First-principles data

Sc<sub>2</sub>In<sub>2</sub>Se<sub>3</sub>Te<sub>3</sub> in Imm2, orthorhombic by DFT-PBE => calculated bandgap energy 0.00 eV
InNaK<sub>2</sub>P<sub>2</sub> in C2/c, monoclinic, substitutional tin on the indium site (Sn<sub>In</sub>), substitution level 1/4 by PBEsol+D3 (remark: doubtful: it includes the strain energy of another functional's geometry) => substitution energy 0.88 eV
GaMg<sub>2</sub>AgS<sub>4</sub> in Pmn2<sub>1</sub>, orthorhombic by DFT-PBEsol => formation energy per atom -0.97 eV atom⁻¹
CdI2-type vanadium(IV) telluride, two-dimensional crystal, 2-layer-thick film by DFT (LDA) => total magnetic moment per atom 0.19 μ_B/atom